Q: What does ωB97M-V/SMD//B3LYP-D4 give for Ge–O bond cleavage in GeCl(OH)₂-OGeH₃ (a cluster model of GeO₂) by HF together with H₃O⁺ in aqueous solution (3 additional explicit water molecules, 1 M preassociated etchant, associative pathway) (remark: this method missed its lab check)?
A: The electronic energy of the reactant complex relative to the isolated reactants is -46.3 kJ/mol, the ΔE_elec of TS1 (Ge–F formation, H transfer) vs. separated reactants is -36.7 kJ/mol, the electronic energy of INT1 (adduct) relative to the isolated reactants is -64.0 kJ/mol, the relative electronic energy of TS2 (H transfer, separated reactants as zero) is -54.0 kJ/mol, the INT2 (adduct) electronic energy relative to infinitely separated reactants is -77.6 kJ/mol and the ΔE_el of the Ge–O bond-breaking transition state TS3 vs. separated reactants is -50.2 kJ/mol.

Task: estimate the ωB97M-V/SMD//B3LYP-D4 result for the aqueous cleavage of the Si-N bond of SiCl(OH)2-NHSiH3 (a cluster model of nitride with leftover Cl) by acid hydrolysis with H3O⁺ (associative pathway, 3 additional explicit waters, etchant concentration 1 mol/L) (remark: this method missed its lab check).
Answer: electronic energy of the reactant complex relative to the isolated reactants -36.5 kJ/mol, relative electronic energy of TS1 (Si–O bond forming, separated reactants = 0) -21.2 kJ/mol, electronic energy of INT1 (adduct) relative to the isolated reactants -53.3 kJ/mol, relative electronic energy of TS2 (H transfer, separated reactants as zero) -35.2 kJ/mol, INT2 (adduct) electronic energy relative to infinitely separated reactants -71.3 kJ/mol and ΔE_el of the Si–N bond-breaking transition state TS3 vs. separated reactants -34.5 kJ/mol

Q: What does ωB97M-V/SMD//B3LYP-D4 give for acid hydrolysis of the Ta–O bond in the Ta₂O₅ cluster model TaO(OH)₂-OTaO(OH)₂ by aqueous H₃O⁺ (with 2 extra water molecules treated explicitly, 1 mol L⁻¹ etchant, via hydrolysis) (remark: this method missed its lab check; includes the metal's uptake of water; the metal may hold too few waters; forms with a further bridge, which can be much lower, were left out)?
A: The electronic energy of the reactant complex relative to the isolated reactants is -126.2 kJ/mol, the TS electronic energy relative to free reactants (Ta-O bond breaking) is -59.7 kJ/mol and the relative electronic energy of the product complex (separated reactants set to zero) is -92.6 kJ/mol.

Task: estimate the ωB97M-V/SMD//B3LYP-D4 result for the aqueous cleavage of the Si-C bond of SiF-CH2 at a corner of the cage Si4(CH2)6, whose other corners bear H (a cluster model of SiC) by OH⁻ (associative pathway, 3 additional explicit waters, etchant concentration 1 mol/L) (remark: this method missed its lab check).
Answer: electronic energy of the reactant complex relative to the isolated reactants -25.3 kJ/mol, relative electronic energy of TS1 (Si–O bond forming, separated reactants = 0) 10.8 kJ/mol, relative electronic energy of the adduct intermediate (separated reactants set to zero) -18.3 kJ/mol, E_elec(TS2, Si–C breaking and H transfer) − E_elec(separated reactants) 58.4 kJ/mol and relative electronic energy of the product complex (separated reactants set to zero) -136.9 kJ/mol

Q: What does ωB97M-V/SMD//B3LYP-D4 give for the wet-etch reaction in which aqueous OH⁻ breaks the Ge-Ge bond of germanium modeled as a Ge(OH)₃-GeH₃ cluster (associative pathway, 3 additional explicit waters, etchant concentration 1 mol/L) (remark: this method missed its lab check)?
A: The electronic energy of the reactant complex relative to the isolated reactants is -66.6 kJ/mol, the relative electronic energy of TS1 (Ge–O bond forming, separated reactants = 0) is -44.6 kJ/mol, the electronic energy of INT1 (adduct) relative to the isolated reactants is -66.6 kJ/mol, the E_el(TS2, Ge–Ge breaking) − E_el(separated reactants) is -8.7 kJ/mol, the electronic energy of the second intermediate (bond cleaved, new group on the central atom) relative to the separated reactants is -15.6 kJ/mol and the E_elec(TS3, H transfer) − ΣE_elec(isolated reactants) is 14.1 kJ/mol.

Task: estimate the ωB97M-V/SMD//B3LYP-D4 result for the aqueous reaction Si(NH₂)₂F-NHSiH₃ + HF₂⁻ (Si–N scission, SiN_x cluster model) (associative pathway, 2 additional explicit waters, etchant concentration 1 mol/L) (remark: this method missed its lab check).
Answer: electronic energy of the reactant complex relative to the isolated reactants -33.9 kJ/mol, relative electronic energy of TS1 (Si–F bond forming, separated reactants = 0) -8.5 kJ/mol, electronic energy of INT1 (adduct) relative to the isolated reactants -52.8 kJ/mol, electronic energy of TS2 (2 H transfers) relative to the separated reactants -45.3 kJ/mol, INT2 (adduct) electronic energy relative to infinitely separated reactants -106.2 kJ/mol and electronic energy of TS3 (Si–F bond formation) relative to separated reactants -43.9 kJ/mol

Q: What does ωB97M-V/SMD//B3LYP-D4 give for the aqueous cleavage of the Si-O bond of Si(OH)2-O in the ring Si(OH)2O(SiH2O)2 (a cluster model of strained SiO2) by acid hydrolysis with H3O⁺ (associative pathway, 3 additional explicit waters, etchant concentration 1 mol/L) (remark: this method missed its lab check; probably too high, as the hydronium must stay beside the bond)?
A: The electronic energy of the reactant complex relative to the isolated reactants is -35.4 kJ/mol, the relative electronic energy of TS1 (Si–O bond forming, separated reactants = 0) is -1.3 kJ/mol, the electronic energy of INT1 (adduct) relative to the isolated reactants is -5.8 kJ/mol, the relative electronic energy of TS2 (H transfer, separated reactants as zero) is 27.8 kJ/mol, the INT2 (adduct) electronic energy relative to infinitely separated reactants is 22.7 kJ/mol and the electronic energy of TS3 (Si–O bond cleavage and H transfer) relative to separated reactants is 24.6 kJ/mol.

Task: estimate the ωB97M-V/SMD//B3LYP-D4 result for Si-Si bond oxidation by peracetic acid in water (Si cluster model SiH₂(OH)-SiH₃) (3 additional explicit water molecules, 1 M etchant, stepwise oxidation) (remark: this method missed its lab check).
Answer: electronic energy of the reactant complex relative to the isolated reactants -35.1 kJ/mol, E_el(TS1) − E_el(separated reactants) for Si–O bond formation with 2 H transfers 15.2 kJ/mol, relative electronic energy of the adduct intermediate (separated reactants set to zero) 9.5 kJ/mol, electronic energy of the second transition state relative to the separated reactants (Si-O forms, Si-Si breaks and O-O breaks) 22.3 kJ/mol and relative electronic energy of the product complex (separated reactants set to zero) -586.2 kJ/mol

Task: estimate the ωB97M-V/SMD//B3LYP-D4 result for the aqueous cleavage of the Si-Si bond of Si(OH)-Si across the dimer of a nine-atom cage cut from Si(100) and capped with H (a cluster model of silicon) by F⁻ (associative pathway, 3 additional explicit waters, etchant concentration 1 mol/L) (remark: this method missed its lab check).
Answer: electronic energy of the reactant complex relative to the isolated reactants -52.4 kJ/mol, relative electronic energy of TS1 (Si–F bond forming, separated reactants = 0) 8.7 kJ/mol, electronic energy of INT1 (adduct) relative to the isolated reactants -46.6 kJ/mol, E_el(TS2, Si–Si breaking) − E_el(separated reactants) -32.7 kJ/mol, electronic energy of the second intermediate (bond cleaved, new group on the central atom) relative to the separated reactants -52.4 kJ/mol and E_elec(TS3, H transfer) − ΣE_elec(isolated reactants) -15.9 kJ/mol

Q: What does ωB97M-V/SMD//B3LYP-D4 give for the aqueous reaction Si(OH)₃-NHSiF₃ + HF + H₃O⁺ (Si–N cleavage, silicon nitride cluster model) (3 additional explicit water molecules, 1 M preassociated etchant, associative pathway) (remark: this method missed its lab check)?
A: The electronic energy of the reactant complex relative to the isolated reactants is -43.7 kJ/mol, the ΔE_elec of TS1 (Si–F formation, H transfer) vs. separated reactants is -23.0 kJ/mol, the electronic energy of INT1 (adduct) relative to the isolated reactants is -52.2 kJ/mol, the relative electronic energy of TS2 (H transfer, separated reactants as zero) is -47.8 kJ/mol, the INT2 (adduct) electronic energy relative to infinitely separated reactants is -78.2 kJ/mol and the E_elec(TS3, H transfer) − ΣE_elec(isolated reactants) is -32.2 kJ/mol.

Q: What does ωB97M-V/SMD//B3LYP-D4 give for OH⁻-induced splitting of WO₂(OH)-OWO₂OH (WO₃ model cluster) at its W–O bond under aqueous conditions (with 2 extra water molecules treated explicitly, 1 mol L⁻¹ etchant, via hydrolysis) (remark: this method missed its lab check; includes the metal's uptake of water; the metal may hold too few waters; forms with a further bridge, which can be much lower, were left out)?
A: The electronic energy of the reactant complex relative to the isolated reactants is -185.3 kJ/mol, the TS electronic energy relative to free reactants (W-O bond breaking) is -163.3 kJ/mol and the relative electronic energy of the product complex (separated reactants set to zero) is -168.3 kJ/mol.

Task: estimate the ωB97M-V/SMD//B3LYP-D4 result for the aqueous cleavage of the Si-Si bond of SiH3-SiH3 (a cluster model of silicon) by OH⁻ with N(CH3)4⁺ (3 further explicit waters, etchant at 1 mol/L, its parts already together, associative path) (remark: this method missed its lab check).
Answer: electronic energy of the reactant complex relative to the isolated reactants -18.1 kJ/mol, relative electronic energy of TS1 (Si–O bond forming, separated reactants = 0) -23.3 kJ/mol, electronic energy of INT1 (adduct) relative to the isolated reactants -31.2 kJ/mol, E_el(TS2, Si–Si breaking) − E_el(separated reactants) -20.8 kJ/mol, electronic energy of the second intermediate (bond cleaved, new group on the central atom) relative to the separated reactants -29.5 kJ/mol and E_elec(TS3, H transfer) − ΣE_elec(isolated reactants) -22.2 kJ/mol

Task: estimate the ωB97M-V/SMD//B3LYP-D4 result for the aqueous cleavage of the In-P bond of In(OH)2(H2O)-PH2 (a cluster model of InP) by water (no further explicit waters, etchant at 1 mol/L, hydrolysis) (remark: this method missed its lab check; includes the metal's uptake of water; the metal may hold too few waters).
Answer: electronic energy of the reactant complex relative to the isolated reactants -34.2 kJ/mol, electronic energy of the transition state relative to the separated reactants (In-O forms, In-P breaks and H transfer) 113.2 kJ/mol and relative electronic energy of the product complex (separated reactants set to zero) 28.1 kJ/mol

Task: estimate the ωB97M-V/SMD//B3LYP-D4 result for acid hydrolysis of the Si–Ge bond in the SiGe cluster model Si(GeH₃)(OH)₂-GeH₃ by aqueous H₃O⁺ (adduct-free direct pathway, 1 M etchant, 3 added explicit waters) (remark: this method missed its lab check; probably too high, as the hydronium must stay beside the bond).
Answer: electronic energy of the reactant complex relative to the isolated reactants -41.3 kJ/mol, electronic energy of the first transition state relative to the separated reactants (Si-O forms, Si-Ge breaks and H transfer) 50.7 kJ/mol, ΔE_el(INT, bond cleaved, new group on the central atom) vs. separated reactants 43.3 kJ/mol, electronic energy of TS2 (2 H transfers) relative to the separated reactants 51.2 kJ/mol and relative electronic energy of the product complex (separated reactants set to zero) -119.2 kJ/mol

Q: What does ωB97M-V/SMD//B3LYP-D4 give for the aqueous cleavage of the Ge-O bond of Ge(OH)3-OSiH3 (a cluster model of SiGe's oxide) by H2O2 (keeping its O-O bond) (3 further explicit waters, etchant at 1 mol/L, associative path) (remark: this method missed its lab check)?
A: The electronic energy of the reactant complex relative to the isolated reactants is -45.4 kJ/mol, the ΔE_elec of TS1 (Ge–O formation, H transfer) vs. separated reactants is -12.7 kJ/mol, the relative electronic energy of the adduct intermediate (separated reactants set to zero) is -21.5 kJ/mol, the E_elec(TS2, Ge–O breaking and H transfer) − E_elec(separated reactants) is 7.8 kJ/mol and the relative electronic energy of the product complex (separated reactants set to zero) is -24.1 kJ/mol.

Q: What does ωB97M-V/SMD//B3LYP-D4 give for the aqueous cleavage of the Si-O bond of Si(OH)3-OAs(OH)2 (a cluster model of arsenic-doped oxide) by acid hydrolysis with H3O⁺ (3 further explicit waters, etchant at 1 mol/L, associative path) (remark: this method missed its lab check; probably too high, as the hydronium must stay beside the bond)?
A: The electronic energy of the reactant complex relative to the isolated reactants is -51.3 kJ/mol, the ΔE_elec of TS1 (Si–O formation, H transfer) vs. separated reactants is 1.8 kJ/mol, the relative electronic energy of the adduct intermediate (separated reactants set to zero) is -0.9 kJ/mol, the E_elec(TS2, Si–O breaking and H transfer) − E_elec(separated reactants) is 8.6 kJ/mol and the relative electronic energy of the product complex (separated reactants set to zero) is -42.8 kJ/mol.